Simulation summary

rev-vdW-DF2 run on a-SiO2 terminated by OH at an areal density of 4.1 nm⁻², band of the O-H stretch of hydrogen-bonded OH bonded to Si (the lower in wavenumber of 2 such; one mode per cell) at the reacting site before the step O-H* + O-SiCl3* → (O)2SiCl2* + HCl (earlier: SiCl4 binds at O-H and loses Cl as HCl), simulation cell of 1.5 nm² (remark: one small patch, and a learned potential made the glass) finished: mean bond length ⟨r⟩ of the stretching bonds = 0.989 Å
ωB97M-V/C-PCM//B3LYP-D4 run on the aqueous oxidation of the Si-H bond of Si(SiH3)2F-H (a cluster model of silicon) by H2O2, 3 further explicit waters, etchant at 1 mol/L, multistep oxidation (remark: this method missed its lab check; in ωB97M-V/SMD it lies below a neighboring minimum, so is no barrier from that side) finished: Gibbs free energy of the first transition state (Si-O bond formation and H transfer) relative to the separated reactants at 25 °C = 43.3 kJ mol⁻¹
a collision-limit estimate on PBE0-D3(BJ) run on gas-phase reaction AlH3(thf) → AlH3 + THF, thf: tetrahydrofuran (remark: not checked against measurements) finished: upper-bound log10 k(p→∞) at 200 °C, with k in s⁻¹ = 6.0, upper-bound log10 k(p→∞) at 300 °C, with k in s⁻¹ = 8.0, upper-bound log10 k(p→∞) at 400 °C, with k in s⁻¹ = 9.3
HSE06-D3(BJ)//r2SCAN+rVV10 run on a-HfO2 with an OH site density of 6.7 sites/nm², reaction TiCl4 → TiCl3* + Cl*, supercell area of 1.19 nm² (remark: r2SCAN+rVV10 missed its lab check on barriers; a lower path may exist; a proton moves first, over the path's highest saddle; includes a surface proton's move; one patch of a glass that a learned potential made; other bonds change too; the adsorbed molecule has a nearly broken bond) finished: activation energy Ea referenced to the adsorbed state = 0.57 eV
rev-vdW-DF2 run on reaction Ni(acac)2* → Ni(acac)* + acac* on Si-terminated NiSi2(111), acac: acetylacetonate (remark: this method missed its lab check; no saddle, and the path may rise further) finished: energy of the highest point on the proposed path relative to the adsorbed reactant = 0.15 eV, E_max of the proposed path vs. gas-phase reactant = -1.64 eV
ωB97M(2)//PBE0-D3(BJ) run on gas-phase reaction Nb(NEtMe)5 → Nb(NHMe)(NEtMe)4 + C2H4 (remark: not checked against measurements) finished: heat of reaction at 298 K (ΔH, negative if exothermic) = 76.0 kJ mol⁻¹
rev-vdW-DF2 run on MoOI4 adsorbed on Si-terminated t-MoSi2(112) (remark: this method missed its lab check; the surface itself rearranges; some starts fell apart, so it may be short-lived) finished: adsorption energy ΔE_ads (exothermic negative) = -4.10 eV, reaction energy to form it from solid molybdenum and gaseous HI, H2O and H2 = -5.08 eV
r2SCAN+rVV10 run on otherwise H-terminated Si(110), band of the bend of SiH bonded to three Si (6 modes per cell) at the reacting site after the step SiHCl3(g) → SiHCl2* + Cl* (at two bonded surface atoms (bare Si and bare Si)), simulation cell of 1.3 nm² (remark: not checked against measurements; this method's intensities are noisy on Si and Ge, and weak ones by twofold or more; the product may have lower forms) finished: IR intensity per cell from the dynamic dipole normal to the surface = 3.6 km/mol
r2SCAN+rVV10 run on β-Si3N4(0001) with surface group densities of 6.0 nm⁻² for NH2 and 6.0 nm⁻² for NH, etch step (*N)2(*NH)Ti(NH2) + HCl(g) → (*N)2(*NH)TiCl + NH3(g) (HCl replacing NH2; Ti in place of the reacting Si atom), in-plane cell area of 1.50 nm² finished: calculated band gap of the thin slab before the reaction step, including surface states = 3.00 eV, calculated E_LUMO − E_HOMO of the reacted thin slab (surface states counted, any gas product removed) = 2.79 eV
r2SCAN run on amorphous oxide with a metal composition of In:Ga:Zn = 1:3:6, Zn atom (neighbours O at 1.82, 1.91 and 1.94 Å; nearest metal Zn at 2.87 Å; 2.49 Å from the defect) at interstitial H (charge +1; as a hydroxyl; nearest metals Zn at 2.4 Å, Zn at 2.5 Å, Zn at 2.5 Å, Zn at 2.6 Å and Ga at 2.8 Å) (remark: such values missed their lab check; a learned potential made the glass) finished: zinc-67 quadrupolar coupling C_Q = 54.9 MHz, electric field gradient asymmetry parameter = 0.40
HSE06 + Boltzmann transport with a constant mean free path run on nickel rhodium arsenide (NiRhAs) (#129), at the r2SCAN equilibrium geometry (remark: the same calculation in r2SCAN missed its lab check) finished: ordinary RH (B ∥ a, B → 0, 295 K) = -5.06 ×10⁻¹⁰ m³/C, initial slope dρ_H/dB of the ordinary Hall resistivity at 295 K for B ∥ c (negative if electron-like) = 0.658 ×10⁻¹⁰ m³/C, directionally averaged low-field Hall coefficient R0 at T = 295 K = -3.16 ×10⁻¹⁰ m³/C
r2SCAN run on intermetallic CuAl2 (#140), freestanding 0.8 nm thick membrane with (100) surface orientation, made, 8 atomic planes thick, aluminum outermost on each side, initially 1.09 Å from the aluminum plane beneath (remark: this method missed its lab check on elements' work functions) finished: work function = 4.38 eV
r2SCAN+rVV10 run on a free-standing (001) film of 6 cation layers cut from polar orthorhombic (Pca21) HfO2, polar axis c, 1×2 cell, with 2 × (OH⁻ added on the positive face and H⁺ added on the negative face), doped with 2 Al for Hf and 1 O vacancy per 52 Å² cell, dopants in the middle layers (remark: not checked against measurements; the doped film is only metastable) finished: E_sol(Al) w.r.t. α-Al₂O₃ and monoclinic HfO2 = 1.145 eV per Al
PBEsol + Landauer transport run on Σ35 (513)[11-2] symmetric tilt grain boundary in fcc Au (remark: the same calculation in r2SCAN missed its lab check) finished: ASR (area-specific resistance) = 0.198 fΩ m², R̄ = 15.0 %, G/A (Landauer) = 0.7553 ×10¹⁵ S/m²
r2SCAN-D4//PBE0-D3(BJ) run on gas-phase reaction Ir(thd)(chd) + H2 → IrH(chd) + Hthd, chd: 1,3-cyclohexadiene, thd: 2,2,6,6-tetramethyl-3,5-heptanedionato (remark: not checked against measurements; the saddle lies below the separated products; oxidative addition wasn't searched) finished: one-step activation enthalpy at 298 K relative to the separated reactants = 96.4 kJ mol⁻¹
LDA run on polar orthorhombic (Pca21) Hf0.5Zr0.5O2 with Gd on 6.25% of the cation sites and F on 3.12% of the anion sites, stress-free, one quasi-random Hf15Zr15Gd2O62F2 cell, single domain, axis 1 the long one and 3 along the polarization as counted from fluorite (remark: not checked against measurements) finished: e33 piezoelectric coefficient = -1.58 C/m2, e31 piezoelectric coefficient = -1.16 C/m2, e32 piezoelectric coefficient = -1.49 C/m2, e15 piezoelectric coefficient = -0.16 C/m2, e24 piezoelectric coefficient = 0.74 C/m2
r2SCAN run on alpha-Al2O3, Ge–C complex (Ge_{Al}–C_{O}), charge -1, C1 symmetry, local vibrational mode: the 2nd highest of 2 finished: mode kinetic energy fraction on the defect C = 0.77, fractional contribution to the kinetic energy of the mode from one aluminum atom located 1.86 Å from the defect carbon = 0.05, fractional contribution to the kinetic energy of the mode from one aluminum atom located 1.92 Å from the defect carbon = 0.04, vibration angle of the defect's C atom with respect to the c-axis = 82 °
HSE06 on r2SCAN geometries run on amorphous oxide with a metal composition of In:Ga:Zn = 1:1:2, Zn atom (bonded to 4 O; 2.44 Å from the defect) at interstitial H (charge -1; as a hydroxyl; nearest metals Zn at 2.4 Å, Zn at 2.4 Å, Zn at 2.5 Å, Ga at 2.8 Å and In at 3.0 Å) (remark: such values missed their lab check; a learned potential made the glass; it may ionize in a larger cell; metals trap two of the electrons, and in HSE06 such forms are almost never as stable as charge +1) finished: zinc-67 quadrupolar coupling C_Q = 29.7 MHz
ωB97X-D3(BJ) run on gaseous BiI3, name: bismuth triiodide finished: energy of zero-point vibrations = 0.047 eV
r2SCAN+SOC + Boltzmann transport with a constant mean free path run on B11 TiAu (P4/nmm), r2SCAN structure (remark: the same calculation in r2SCAN missed its lab check; so anisotropic that a polycrystal's value can lie far from the mean) finished: Hall carrier concentration nH at 295 K (from the magnitude of the mean RH) = 5.37 ×10²² cm⁻³, Hall mobility at 295 K divided by the mean free path in nm = 0.819 cm²/Vs
HSE06 ΔSCF on r2SCAN geometries run on zinc oxide (ZnO), Mo substituting for Zn (Mo_{Zn}), charge +4, atom: Zn with 4 O at 1.90 to 2.37 Å, 3.3 Å from the defect (remark: such values missed their lab check, which had only other elements) finished: Zn 2p core-level shift (CLS) referenced to the ideal bulk crystal = 2.15 eV
r2SCAN run on amorphous oxide with a metal composition of In:Ga:Zn = 3:2:1, Ga atom (bonded to 4 O; 2.88 Å from the defect) at an O vacancy holding two H (charge +2; as one H on metal and a hydroxyl; the missing O was bonded to 2 In and 1 Zn; nearest metals In at 1.9 Å, Zn at 2.3 Å, In at 2.6 Å, Ga at 2.9 Å and Ga at 3.3 Å) (remark: not checked against measurements; a learned potential made the glass; without the cell's charged background, about 0.2 eV higher per unit of positive charge; with the core hole its sign may differ) finished: initial-state Ga 1s core-level binding energy shift relative to the Ga average in the defect-free film = 0.27 eV, defect-induced initial-state shift in the Ga 1s binding energy of the same atom = 0.11 eV
ωB97X-D3(BJ) run on gaseous SiH2(OiPr), name: dihydrido(isopropoxo)silicon finished: energy of zero-point vibrations = 3.125 eV
harmonic transition-state theory on rev-vdW-DF2 run on the reaction CH3N* → CH3* + N* on Hf/N-terminated HfN(100) (remark: this method missed its lab check on barriers; the program warned about an electronic state) finished: log10 of the rate constant of the forward reaction in s⁻¹ at 200 °C = -8.9, log10 of the rate constant of the forward reaction in s⁻¹ at 300 °C = -5.3, log10 of the rate constant of the forward reaction in s⁻¹ at 400 °C = -2.7, log₁₀(k_−1/s⁻¹), reverse step, per site with θ = 1 for each reacting adsorbate, T = 300 °C = -1.4
ωB97M-V/C-PCM//B3LYP-D4 run on aqueous cleavage of the Ge-H bond of GeH(GeH3)2-H (a cluster model of germanium) by water (helped by HF), microsolvated by 3 additional H2O, c(etchant) = 1 mol/L, direct path without an adduct (remark: this method missed its lab check; the change with temperature is unreliable; ωB97M-V's barriers for Ge and SiGe are far above those from measured etch rates) finished: log10 of the reaction rate per bond in 1/s from the Eyring equation at 80 °C with 1 M etchant = -13.3
r2SCAN+rVV10 run on a single Ru adatom on bare β-Mo2N(001) (remark: this method missed its lab check on metal adatoms; the slab's magnetism may be an artefact) finished: adatom adsorption energy E_ads (gas-phase atom as zero, negative if bound) = -5.027 eV
r2SCAN run on amorphous oxide with a metal composition of In:Ga:Zn = 5:1:6, In atom (neighbours O at 2.07, 2.10, 2.14 and 2.14 Å; nearest metal Zn at 3.01 Å; 2.26 Å from the defect) at an O vacancy (charge +1; the missing O was bonded to 3 In and 1 Zn; nearest metals Zn at 1.8 Å, In at 2.3 Å, In at 2.5 Å, In at 2.8 Å and In at 2.9 Å) (remark: a learned potential made the glass; it may ionize in a larger cell; this form is never the stable one in HSE06) finished: s-orbital spin population in the atom's PAW sphere = 0.038 electrons, p component of the local spin magnetization in the PAW sphere = 0.033 electrons, d-projected spin population within the atomic PAW sphere = 0.012 electrons
r2SCAN+rVV10 run on HCl adsorbed on the clean Ag(111) surface, 0.87 intact molecules per nm² (remark: this method missed its lab check) finished: adsorbate binding energy Eb (more negative = stronger binding) = -0.24 eV
rev-vdW-DF2//r2SCAN+rVV10 run on rutile SnO2(110) fluorinated to a coverage of 9.3 F atoms/nm², reaction Sn* + 4 F* + 2 Hacac(g) → Sn vacancy + SnF2(acac)2(g) + 2 HF(g) at a top Sn atom (originally bonded to 5 O and 1 F), cell area 1.29 nm² (remark: r2SCAN+rVV10 missed its lab check on which materials etch; sensitive to the slab's thickness) finished: overall energy of reaction per atom etched = 3.93 eV
HSE06 on r2SCAN geometries run on amorphous oxide with a metal composition of In:Ga:Zn = 1:3:2, O atom (bonded to 2 Ga and 1 Zn; 2.59 Å from the defect) at an O vacancy (charge +2; the missing O was bonded to 3 Ga; nearest metals Ga at 1.7 Å, Ga at 1.9 Å, Zn at 3.1 Å, Zn at 3.3 Å and Ga at 3.4 Å) (remark: such values missed their lab check; a learned potential made the glass; includes a lasting rearrangement of the glass) finished: ¹⁷O quadrupolar coupling constant C_Q = 5.96 MHz
LDA run on wurtzite AlN with La on 16.7% of the cation sites, with the dopants filling whole columns along c, stress-free, Al40La8N48 cell, uniform polarization reversal through the layered hexagonal structure (remark: not checked against measurements) finished: energy barrier for polarization reversal = 295.0 meV per formula unit, energy of the polarization-reversed state with respect to the starting state, for a fixed dopant arrangement = -0.2 meV per formula unit, ½ΔP on switching, c-axis component = 122.1 μC/cm2
B2GP-PLYP-D3(BJ)//ωB97X-D3(BJ) run on dissociative ionization of gas-phase HCHO by electron impact to give CH2⁺ + O + 2e⁻ (remark: not checked against measurements) finished: thermochemical threshold at 0 K = 17.81 eV